## Cu3Pt12Fe (P4/mmm, no. 123)
r2SCAN results
compression modulus: 245 GPa

## CrOBr (chromium oxybromide) (Pmmn, no. 59)
r²SCAN+U+rVV10 results
compression modulus: 49 GPa